DFT results

Formula	Symmetry	Theory	Remark	Result	experimental value
P-3m1 La2O2Se(01-11) with a Fm-3m Pt(100) overlayer	-	r²SCAN+rVV10	this method failed a lab check: work of separation	work of separation (WoS) 1.79 J/m^2	-
I4/mmm CaO2(001) with a P4/nmm PbClF(001) overlayer	-	r²SCAN+rVV10	-	work of separation (WoS) 0.290 J/m^2; closest atomic contact across the interface 2.80 Å; potential step due to the interface dipole 0.184 eV	-
Fd-3m Si(110) with a Pnma YAlO3(001) overlayer	-	r²SCAN+rVV10	-	work of separation (WoS) 2.16 J/m^2; closest atomic contact across the interface 1.77 Å; potential step due to the interface dipole -2.59 eV	-
CdS(000-1) covered by Ru	-	DFT (r2SCAN)	-	interfacial energy γ 1.11 J/m^2	-
junction between Ge and GaAs, (110) orientation, at the in-plane lattice constant of GaAs	-	HSE06 + spin-orbit coupling	this method failed a lab check: barrier for electrons	conduction band offset (GaAs relative to Ge) 0.0106 eV	the interface of Ge with GaAs: conduction band offset = 0.27 eV (in size)
Cmme Pb2OClF(010) deposited on P4/nmm SnO(001)	-	r²SCAN+rVV10 with HSE06 band edges	-	valence band offset (Pb2OClF relative to SnO) -2.52 eV; conduction band offset (Pb2OClF relative to SnO) 0.570 eV	-
Y2O4	P3121	DFT (r2SCAN)	-	ΔH_f -3.23 eV atom⁻¹	-
Fm-3m Rb2S(111) deposited on I4/mmm Na2HgO2(001), fit 3	-	r²SCAN+rVV10 with HSE06 band edges	-	valence band offset (Rb2S relative to Na2HgO2) 0.692 eV; conduction band offset (Rb2S relative to Na2HgO2) 0.862 eV	-
R-3m Sr3P2O8(01-12) with a F-43m NbFeSb(110) overlayer	-	r²SCAN+rVV10	-	work of separation (WoS) 1.00 J/m^2; closest atomic contact across the interface 2.10 Å; potential step due to the interface dipole 1.64 eV	-
P4/nbm BaAl2Te4(100) with a P42/mnm TiO2(110) overlayer	-	r²SCAN+rVV10	-	work of separation (WoS) 0.252 J/m^2; closest atomic contact across the interface 2.88 Å; potential step due to the interface dipole -0.238 eV	-
Zn20O19	Pm	DFT (r2SCAN)	-	volume 11.8 Å³ per atom	-
Fm-3m KBr(100) on P-3m1 SrMg2Bi2(10-11)	-	r²SCAN+rVV10 with HSE06 band edges	-	valence band offset (KBr relative to SrMg2Bi2) -4.55 eV; conduction band offset (KBr relative to SrMg2Bi2) 0.397 eV	-